{"formula": "nickel platinum boride (Ni₃Pt₂B₂)", "sg": "C2/m", "xc": "r2SCAN meta-GGA", "closest Ni–B contact distance [Å]": 2.00, "closest Pt–B contact distance [Å]": 2.22}
{"formula": "BaAgZr2F11", "sg": "I41/a", "xc": "r2SCAN meta-GGA", "closest Zr–F contact distance [Å]": 2.02, "closest Ag–F contact distance [Å]": 2.31, "closest Ba–F contact distance [Å]": 2.71}
{"formula": "Nb₆VAl intermetallic", "sg": "Pm-3", "xc": "r2SCAN meta-GGA", "NN Nb–Nb separation [Å]": 2.54, "closest Nb–V contact distance [Å]": 2.88, "closest Nb–Al contact distance [Å]": 2.90}
{"formula": "MgCo₆As₃P", "sg": "P-6m2", "xc": "r2SCAN meta-GGA", "closest Co–P contact distance [Å]": 2.27, "closest Co–As contact distance [Å]": 2.28, "closest Mg–As contact distance [Å]": 2.75}
{"formula": "Mg₃In₄Ga intermetallic", "sg": "I4/mmm", "xc": "r2SCAN meta-GGA", "closest Mg–In contact distance [Å]": 3.14, "closest In–Ga contact distance [Å]": 3.16}
{"formula": "scandium indium telluride (Sc₅In₂Te₂)", "sg": "Cmce", "xc": "r2SCAN meta-GGA", "NN In–In separation [Å]": 2.88, "closest Sc–In contact distance [Å]": 2.94, "closest Sc–Te contact distance [Å]": 2.98}
{"formula": "Y₄MgGa₁₂ intermetallic", "sg": "Im-3m", "xc": "r2SCAN meta-GGA", "NN Ga–Ga separation [Å]": 2.70, "closest Mg–Ga contact distance [Å]": 2.75, "closest Y–Ga contact distance [Å]": 3.08}
{"formula": "barium erbium neptunium oxide (Ba₃ErNp₂O₉)", "sg": "Cm", "xc": "r2SCAN meta-GGA", "closest Np–O contact distance [Å]": 2.05, "closest Er–O contact distance [Å]": 2.19, "closest Ba–O contact distance [Å]": 2.75}
{"formula": "copper magnesium platinum oxide (CuMgPt₂O₆)", "sg": "Cmmm", "xc": "r2SCAN meta-GGA", "closest Cu–O contact distance [Å]": 1.89, "closest Pt–O contact distance [Å]": 2.01, "closest Mg–O contact distance [Å]": 2.13}
{"formula": "RhP₃O₉", "sg": "Cc", "xc": "r2SCAN meta-GGA", "closest P–O contact distance [Å]": 1.49, "closest Rh–O contact distance [Å]": 2.00}
{"formula": "cobalt sesquioxide", "sg": "Pbca", "xc": "r²SCAN+U", "closest Co–O contact distance [Å]": 1.87}
{"formula": "calcium silver silicide (CaAgSi₂)", "sg": "Pnma", "xc": "r2SCAN meta-GGA", "NN Si–Si separation [Å]": 2.33, "closest Ag–Si contact distance [Å]": 2.57, "closest Ca–Si contact distance [Å]": 3.08}
{"formula": "NiIr₂Ga₃ intermetallic", "sg": "P4/mmm", "xc": "r2SCAN meta-GGA", "closest Ni–Ga contact distance [Å]": 2.51, "closest Ir–Ga contact distance [Å]": 2.61}
{"formula": "LuPd2Ge", "sg": "Pnma", "xc": "r2SCAN meta-GGA", "closest Pd–Ge contact distance [Å]": 2.50, "closest Lu–Ge contact distance [Å]": 2.93}
{"formula": "Cs2SnAsH", "sg": "P21/m", "xc": "r²SCAN+rVV10", "closest Sn–H contact distance [Å]": 1.84, "closest Sn–As contact distance [Å]": 2.71, "closest Cs–H contact distance [Å]": 2.87}
{"formula": "InSn₂Bi intermetallic", "sg": "Pmmn", "xc": "r²SCAN+rVV10", "closest In–Bi contact distance [Å]": 3.06, "NN Sn–Sn separation [Å]": 3.06}